Simulation summary

CaAsP (C2)
functional: r²SCAN
compression modulus: 45 GPa

Cu2MgI4 (P-42m)
functional: r²SCAN+rVV10 shifted to the HSE06 gap
n(E ⊥ c) at 589 nm: 2.19
index of refraction along c at a wavelength of 589 nm: 2.16

monoclinic Ca$_{2}$BiRhO$_{6}$ (P2$_{1}$/c)
functional: r²SCAN
average partial charge on calcium by Bader partitioning: 1.60 e
average partial charge on bismuth by Bader partitioning: 2.42 e
average partial charge on rhodium by Bader partitioning: 1.46 e
average partial charge on oxygen by Bader partitioning: -1.18 e

Nd3Se4 (I-43d)
functional: r²SCAN+rVV10
remark: 4f levels left out
theoretical bandgap energy: 0.00 eV

AgZn3Ga12 (C2/m)
functional: r²SCAN
Ag–Ga nearest-neighbor distance: 2.67 Å
d$_{NN}$(Ga–Ga): 2.67 Å
Zn–Ga nearest-neighbor distance: 2.67 Å

Sc3P (Pnma)
functional: r²SCAN
average partial charge on scandium by Bader partitioning: 0.78 e
average partial charge on phosphorus by Bader partitioning: -2.34 e

Sr6InCr(BO3)6 (R-3)
functional: r²SCAN+U
volume magnetization μ$_{0M}$: 0.091 T

TaMnRuIr (F-43m)
functional: r²SCAN
theoretical electronic band gap E$_{g}$ with SOC included: 0.00 eV